First-principles data

| compound | space group | system | measured | functional | calculated energy gap [eV] |
|---|---|---|---|---|---|
| Pt10AlGaAs2 | I4/mmm | on the lattice of Ni10AlGaAs2 | - | PBEsol | 0.00 |
| PbTa3 | I-42m, tetragonal | biaxially strained by -4.5% in the (110) plane | unstrained PbTa3 (Pm-3n): band gap = 0 eV (a metal, no gap) | r2SCAN+rVV10 | 0.00 |